Computed values

1. Ba2YFe3O8 in P4/mmm, (001) surface: r²SCAN (remark: may be polar) surface energy 1.25 J m-2
2. MnFeB3 in Cmcm, (101) facet: r²SCAN surface energy 1.96 J m-2
3. wulfenite (PbMoO4) in I41/a, (001) surface: r²SCAN surface energy 0.32 J m-2
4. AlAsO3 in Pnma, (111) facet: r²SCAN surface energy 0.30 J m-2
5. hexagonal ZrP in P6_3/mmc, (10-12) facet: r²SCAN surface energy 1.69 J m-2
6. Th2NbB6C3 in P6/mmm, (20-21) facet: GGA-PBEsol surface energy 2.27 J m-2
7. MgB4 in Pnma, (101) facet: r²SCAN surface energy 2.10 J m-2
8. Zn2Fe2OTe3 in P-4m2, (100) surface: r²SCAN surface energy 0.24 J m-2
9. Zr2N2S in P6_3/mmc, (0001) facet: r²SCAN surface energy 1.18 J m-2
10. ErNiGeSi2 in Cmmm, (101) facet, ISPIN = 1: r²SCAN surface energy 1.44 J m-2
11. CsNa3P4O12·4H2O in Imm2, (101) facet: r²SCAN+rVV10 surface energy 0.40 J m-2
12. Zn2GeS4 in Pmn2_1, (211) facet: r²SCAN surface energy 0.53 J m-2